Calculated properties

interstitial F in a stack of amorphous Ta2O5 between TiN(001) electrodes with 5.2 extra O per nm² (d = 2.0 Å from the electrode's outermost plane, interface 1, 8.6×10¹³ cm^-2) was studied in r2SCAN meta-GGA (remark: one site in one model; only its sign was checked against measurements), where its shift in electron barrier height (positive if the EWF increases) equals 0.16 eV.

The band of the O-H stretch of OH bonded to Al and Hf (one mode per cell) at the reacting site after the step O-H* + HfCl4 → O-HfCl3* + HCl on amorphous Al2O3 surface carrying 7.2 × 10¹⁴ OH/cm² (simulation cell of 1.1 nm²) was studied in r2SCAN+rVV10 (remark: such values missed their lab check in r2SCAN+rVV10; one small patch, and a learned potential made the glass; other bonds also changed, which the equation doesn't show; the product may have lower forms), where its harmonic vibrational frequency equals 3829 cm-1, its fundamental frequency in the Morse oscillator model equals 3643 cm-1 and its ν̃_harm with H replaced by ²H equals 2788 cm-1.

Within HSE06 hybrid DFT, In on Ge's site next to a vacancy of Ge in diamond-cubic Ge in Fd-3m (in its lowest form at each charge) (remark: the spin is unsure) is found to have an E(0/-) - E_VBM of 0.17 eV, a pressure coefficient of the (0/-1) transition level relative to the valence band maximum of 2 meV/GPa and a pressure coefficient of the (0/-1) transition level relative to the conduction band, as depth below the CBM of 49 meV/GPa.

an O vacancy with added H and F near the interface of amorphous HfO2 on amorphous InGaZnO4 (5.7 Å into the amorphous HfO2 from interface 1) was studied in HSE06 hybrid DFT (remark: one site in one model; a lower structure may be missing; not checked against measurements), where its passivation reaction energy (exothermic negative), chemical potentials from H2 and F2 molecules, Fermi level at midgap of amorphous InGaZnO4 equals -4.62 eV and its passivation reaction energy (negative if exothermic) from HF, Fermi level at mid-gap of amorphous InGaZnO4 equals -1.71 eV.

Within HSE06 ΔSCF on r2SCAN+rVV10 geometries, a Sn atom (in C8H21N2Sn; bonded to 2 N and C, and to O of the surface) of the adsorbed product of the step O-H* + Sn(tBu)(NMe2)3 → O-Sn(tBu)(NMe2)2* + HNMe2 on α-cristobalite SiO2(101) with 4.9 single silanols per nm² (coverage 0.61 per nm²) (remark: its lab check passed, but had no case like this; its calibration, in a metal, may not carry over; the product may have lower forms) is found to have a BE(Sn 3d5/2) relative to E_vac of the surface prior to adsorption (single-line experimental calibration) of 492.58 eV.

Within HSE06 hybrid DFT, the calcium–chlorine complex (CaGa–ClO) in monoclinic Ga2O3 (charge +1, spin 1/2, on the O site with 3 Ga at a mean 1.91 Å and the Ga site with 6 O at a mean 2.00 Å, about C1 symmetry, nucleus: Ca with 5 O at 2.11 to 2.36 Å and 1 Cl at 2.55 Å, part of the defect, 2.36 Å from the atom with the most spin) is found to have a spin-up minus spin-down electron count in the atom's Voronoi cell of -0.003 electrons, a s-orbital spin population in the atom's PAW sphere of -0.001 electrons and an atomic d spin population ρd (PAW sphere) of -0.002 electrons.

Within r2SCAN with semicore states, an O atom (bonded to 2 Ga and 1 Zn at 1.85 to 1.90 Å) (the lower in coupling of 2 such) in amorphous Ga-Zn-O with Ga:Zn = 2:1 (melt-quench model no. 3, without defects) (remark: such values missed their lab check; a learned potential made the glass) is found to have a C_Q(¹⁷O) of 3.59 MHz.

The band of the N-H stretch of hydrogen-bonded NH bonded to two Si (the lower in wavenumber of 2 such; one mode per cell) at the reacting site before the step N-H* + N-Hf(NH2)3* → (N)2Hf(NH2)2* + NH3 (earlier: HfCl4 binds at N-H and loses Cl as HCl, then NH3 replaces the grafted group's Cl with NH2, releasing HCl (three times)) on β-Si3N4(0001) with 6.0 NH2 and 6.0 NH per nm² (1.5 nm² cell) was studied in rev-vdW-DF2 (remark: not checked against measurements), where its IR intensity per cell with the field normal to the surface equals 43 km/mol.

Within r2SCAN-D4//ωB97X-D3(BJ), the gas-phase ligand exchange InCl3 + GeH4 → InHCl2 + GeH3Cl (remark: not checked against measurements) is found to have a ΔH of reaction at 298 K of 23.2 kJ/mol.

Within ωB97M-V//ωB97X-D3(BJ), the reactant complex of the gas-phase ligand exchange Cu(dmap)2 + BCl3 → Cu(dmap)Cl + BCl2OCH(CH2N(CH3)2)(CH3) (doublet; dmap: 1-dimethylamino-2-propoxide) (remark: not checked against measurements) is found to have a H − H(separated reactants) at 298 K of -180.6 kJ/mol.

the reaction MoH2Cp2* → MoHCp2* + H* on Mo(110) precovered with 4.6 NH per nm² (A = 1.75 nm²) was studied in optB88-vdW//rev-vdW-DF2 (remark: the same calculation in rev-vdW-DF2 missed its lab check on clean surfaces' barriers; an adsorbate's ring lies on the surface, and has nearly left its metal), where its activation barrier relative to the adsorbed reactant equals 0.13 eV.

non-polar orthorhombic HfO2 (space group Pbcn) co-doped with 9.38 cat.% Al and 9.38 cat.% V (relaxed lattice parameters and positions (zero stress), one Hf26Al3V3O64 SQS, no configurational averaging) was studied in DFT (PBEsol) (remark: not checked against measurements), where its shortest lattice parameter of the pseudocubic cell equals 4.831 Å, its second-longest pseudocubic lattice parameter equals 5.108 Å and its longest pseudocubic lattice constant equals 5.650 Å.

A Si atom (bonded to 2 O at 1.65 to 1.68 Å with an angle of 101°; 2.9 Å from the defect's centre; 2.0 Å into the amorphous SiO2 from the Si/SiO2 interface at the channel's lower face) at an O vacancy (charge 0; 2.5 Å into the amorphous SiO2 from the Si/SiO2 interface at the channel's lower face) in a stack of HfO2/SiO2 on Si(001) was studied in HSE06 hybrid DFT (remark: one small model of the interface; atoms move off their sites), where its net charge on Si from ground-state IAO population analysis equals 0.96 e.

Within r2SCAN+rVV10 on rev-vdW-DF2 geometries, an ordered monolayer of the carboxylic acid C13H10O2 (R-COOH → RCOO* + H*, R = biphenyl-4-yl, H* on a surface anion) on pristine m-ZrO2(-111) (coverage 4.51 molecules nm⁻², 2 per surface cell) (remark: this kind of calculation missed its lab check; such changes were mostly too negative) is found to have a change in work function after coating, taken as the vacuum-level step with band bending neglected of -1.97 eV.

Within binary-encounter-Bethe (BEB) theory on G0W0 levels//ωB97X-D3(BJ), gaseous CoCp(CNMe) (name: (cyclopentadienyl)(methyl isocyanide)cobalt) (remark: not checked against measurements) is found to have a total electron-impact ionization cross section at 50 eV of 22.5 Å², a total electron-impact ionization cross section at 70 eV of 24.1 Å², a total electron-impact ionization cross section at 100 eV of 23.9 Å², a total electron-impact ionization cross section at 200 eV of 19.8 Å², a total electron-impact ionization cross section at 500 eV of 12.2 Å² and a total electron-impact ionization cross section at 1000 eV of 7.56 Å².

MoO2Cl2 adsorbed on fluorinated hexagonal La2O3(0001) with 15.0 F per nm² (adsorbed without dissociation, 0.83/nm²) was studied in r2SCAN+rVV10 (remark: one of several forms of this termination; the surface is metastable, as it has a lower form), where its adsorbate net charge from Bader analysis equals 0.03 e and its ΔE_vac on adsorption equals 0.09 eV.

Within r2SCAN+rVV10, the reaction Ca-O + H2 → Ca-H + H-O of one molecule with one Ca-O bond in a-CaMgSi2O6 (at one 2.36 Å bond picked as typical, with the attacked Ca bonded to 6 O, and the leaving O to 1 Si, 1 Mg and 1 Ca at angles of 104° and 129° to the bond, at the transition state) (remark: a learned potential made the glass; the attacked bond doesn't fully break) is found to have a Bader charge on the attacked Ca atom of 1.60 e, a Bader charge q(O) of the leaving atom of -1.53 e, an AIM charge on the attacking hydrogen atom from the reactant molecule of -0.71 e and a Bader charge q(H) of the transferred atom of 0.66 e.

the dissociation of adsorbed N2H4 into adsorbed NH2NH and H on Ru(10-15) with 1.8 preadsorbed ethylbenzene molecules per nm² (1.69 nm² cell, PhEt: ethylbenzene) was studied in r2SCAN+rVV10//rev-vdW-DF2 (remark: the same calculation in rev-vdW-DF2 missed its lab check on clean surfaces' barriers; any barrier to entering the layer is left out), where its energy of the activated complex relative to the reactant in the gas phase equals -0.84 eV.

Within r2SCAN+rVV10//rev-vdW-DF2, the reaction Si2H6* + Br* → SiH3SiH2* + HBr* on Si-terminated NbSi2(10-12) precovered with 6.5 Br per nm² (1.53 nm² cell) (remark: the same calculation in rev-vdW-DF2 missed its lab check on clean surfaces' barriers; the surface itself rearranges; the layer rearranges into a higher form than its reference, and a lower one may exist; an adsorbed state may be short-lived; the barrier may be too high, as the path starts above the reactants' lowest state) is found to have an Ea,rev (from separately adsorbed products) of 2.02 eV.

Within r2SCAN ΔSCF on r2SCAN+rVV10 geometries, a surface Ga atom (bonded to 3 N, and to N of the adsorbate; 0.1 Å below the adsorbate-free surface's top heavy atom; one of 2 alike) beside intact adsorbed N2H4 on bare GaN(10-10) (coverage 1.01 per nm²) (remark: its lab check passed, but had no case like this) is found to have a binding energy offset of the gallium 2p3/2 photoemission peak from the substrate's own peak of 0.41 eV, an initial-state contribution to the Ga 2p3/2 core-level shift relative to the substrate peak of 0.28 eV and a final-state term of ΔEB(Ga 2p3/2) relative to the substrate peak of 0.13 eV.

Within RPBE//r2SCAN+rVV10, the reaction Zn(PMe3)2* + 2 F* → ZnF2(PMe3)2(g) at the added Zn atom (originally bonded to 5 F) on ZnF2(110) with an extra ZnF2 formula unit (cell area 1.65 nm²) (remark: not checked against measurements; a state may be metastable) is found to have a desorption energy of the volatile etch product of 1.50 eV.

Within r2SCAN meta-GGA, InGaZnO4 (R3m) with Si on 4% of the Ga sites (4.9×10²⁰ cm⁻³) (crystal with Ga and Zn in separate layers, periodic array of neutral dopants, at the undoped r2SCAN lattice) (remark: not checked against measurements) is found to have an average linear lattice strain if the cell were allowed to relax of -0.024 %, a relative change in lattice parameter c on relaxing the cell of -0.080 %, an eigenstrain perpendicular to the c axis of 0.004 %, a relative change in lattice parameter per unit dopant concentration of -0.49 Å³ and a calculated ΔEg from dopant-induced strain only of 0.004 eV.

Within ωB97X-D3(BJ), the gas-phase protolysis Ta((CH3)3CN)(N(CH3)2)3 + (CH3)2NNH2 → Ta(CH3N(CH3)NH)((CH3)3CN)(N(CH3)2)2 + HN(CH3)2 is found to have a S(products) − S(reactants) at 298 K and 1 bar of -19.6 J/(mol K) and a ΔZPE_rxn of 2.2 kJ/mol.

Within ωB97M-V//r2SCAN+rVV10, the reaction ZrBr3* + F* + SiBr4(g) → ZrBr4* + SiFBr3(g) at the added Zr atom (originally bonded to 6 F) on β-ZrF4(100) with one extra ZrF4 unit (cell area 1.54 nm²) (remark: not checked against measurements; a state may be metastable) is found to have a reaction energy of the ligand's uptake of 0.02 eV.